compound & symmetry & case & method & remark & result \\
\hline
CH on Si-terminated tetragonal WSi2(112) in the presence of preadsorbed oxygen (12.1 × 10¹⁴ atoms/cm²) & - & surface cell area 1.24 nm² & rev-vdW-DF2 & the surface itself rearranges; the layer rearranges into a higher form than its reference, and a lower one may exist; may include a further rebuilding of the surface & minimum bond length from adsorbed-species carbon to surface silicon 1.90 Å; minimum bond length from adsorbed-species carbon to surface tungsten 2.02 Å; intra-adsorbate C–H bond length 1.11 Å \\
ZnO in the NaCl (B1) structure containing 8.33% manganese on the metal sites & - & σ = 0, single SQS configuration, Zn44Mn4O48 & r2SCAN+rVV10 & - & ECN(Zn) 6.0; mean bond length around Zn 2.130 Å; ECN(Mn) 6.0; mean bond length around Mn 2.175 Å; ECN(O) 6.0; mean bond length around O 2.133 Å \\
the gas-phase protolysis Hf(NH2)3I + NH3 → Hf(NH2)4 + HI & - & - & CCSD(T)//ωB97X-D3(BJ) & the same calculation in ωB97M-V missed its lab check on transition metals' reaction enthalpies & enthalpy change of the reaction at 298 K 99.2 kJ mol⁻¹ \\
solid LiF & Fm-3m & etch reaction LiF(s) + 2 THF(g) → LiF(THF)2(g) & r2SCAN+rVV10 & - & overall reaction energy per atom removed 1.35 eV \\